DFT results

indium gallium zinc oxide (R3m), Si$_{\mathrm{Ga}}$, ordered model, q = +1, n$_{def}$ = 1×10²⁰ cm⁻³, without phonon-carrier scattering by HSE06 (partly with r2SCAN force constants) + T-matrix and Boltzmann transport (remark: the same calculation in r2SCAN missed its lab check on dopants that give free carriers; the defect's scattering is probably a little low; the real, disordered material conducts heat much less well) -> mean phonon-defect scattering rate from the force-constant change alone (0.5 THz) 0.0025 ns⁻¹